## Ca4Se3 (R-3m)
r2SCAN+rVV10 results
magnetization M: 0.00 μ_B/atom

## Sc3Ag4Zn2 (Cccm)
r2SCAN+rVV10 results
magnetization M: 0.00 μ_B/atom